Simulation summary

formula; symmetry; method; remark; formation energy [eV/atom]
Y3S2; R-3m, no. 166; hybrid DFT (HSE06); -; -1.8
In2Al2AsSb3; Pmm2, no. 25; DFT (r2SCAN); -; -0.3
HfZrZn2; P4/mmm, no. 123; SCAN+rVV10; -; -0.3
La2SnSi3Sb2; Fmmm, no. 69; DFT (r2SCAN); -; -0.3
La8AgAuAl2; I4/mmm, no. 139; DFT (PBEsol); -; -0.3
MgCdSi2P4; I-4, no. 82; PET-MAD-S 1.6 (machine-learned potential); -; -0.4
NbV2Mn3Al6; Imm2, no. 44; hybrid DFT (HSE06); -; 0.2
CaNiO2; Cmcm, no. 63; DFT (r2SCAN); doubtful; -2.1
MgCd2ZnO4; R3m, no. 160; optB86b-vdW; doubtful: it includes the strain energy of another functional's geometry; -1.6
LiHg2BSe4; I-4; DFT (PBEsol); -; -0.4
CaY2SnO6; R3, no. 146; r2SCAN+rVV10; -; -3.2
CrCuSi2Te6; R3, no. 146; rVV10; -; 0.0
Lu4C2SbAs; P-6m2, no. 187; PET-OMat-S (machine-learned potential); -; -0.8
InGa4AlSb6; P3m1, no. 156; DFT (PBEsol); -; -0.1
Zn6HfO8; Fm-3m, no. 225; DFT (r2SCAN); -; -1.9
CdHg2MgTe4; I-4, no. 82; DFT (PBEsol); -; -0.4
Cu2MnGeSe3Te; Cm, no. 8; vdW-DF; doubtful: it includes the strain energy of another functional's geometry; -0.2
AgIr2CuAl4; P4mm; PET-OMat-S (machine-learned potential); -; -0.5
Mg2CdZnO4; P3m1, no. 156; DFT (r2SCAN); -; -2.1
ZrW2N3; R32, no. 155; DFT (PBEsol); -; -0.9
In2Al2AsBi3; P-4m2, no. 115; DFT (PBEsol); -; 0.0
W2GaC; R3m, no. 160; MACE-MPA-0 (machine-learned potential); -; 0.0
CdZn5S4Se2; P3m1, no. 156; PET-MAD-S 1.6 (machine-learned potential); -; -0.9
ZnWN2; P63/mmc, no. 194; RPA@r2SCAN; -; -0.4
Cr2MoRh6Pt3; C2/m, no. 12; SevenNet-0 (machine-learned potential); -; -0.2
Ti2NbAl9; Fmmm, no. 69; r2SCAN+rVV10; doubtful: it includes the strain energy of another functional's geometry; -0.5
SrCa3Hg8; Cm, no. 8; DFT (r2SCAN); doubtful; -0.5
Sc2SnN; R-3m, no. 166; RPA@r2SCAN; -; -1.3
Ca3BN3; P4/mmm, no. 123; hybrid DFT (HSE06); -; -1.1
Cd2SeTe; Pmc21, no. 26; DFT (PBEsol); -; -0.5
Li2CN2; R-3m, no. 166; RPA@r2SCAN; -; -0.7
LiMgAuSe2; Pccm, no. 49; DFT (r2SCAN); -; -1.0